Computed values

With TASK, we obtain for interstitial H near the interface of amorphous HfO2 on amorphous InGaZn4O7 (1.1 Å into the amorphous InGaZn4O7 from interface 1, bonded to 1 O at charge +1, bonded to 1 Hf + 1 Zn at charge -1) (remark: one site in one model; shallow levels aren't counted) an equilibrium charge state over the entire bandgap of amorphous InGaZn4O7 of 1 e.
Calculations on interstitial H near the interface of amorphous Al2O3 on amorphous InGaZn4O7 (3.9 Å into the amorphous InGaZn4O7 from interface 2, bonded to 1 O at charge +1, bonded to 1 In + 1 Zn at charge -1) with r²SCAN (remark: one site in one model; shallow levels aren't counted; includes a wider rearrangement of the stack; its depth differs with its charge) yield an equilibrium charge state over the entire bandgap of amorphous InGaZn4O7 of 1 e.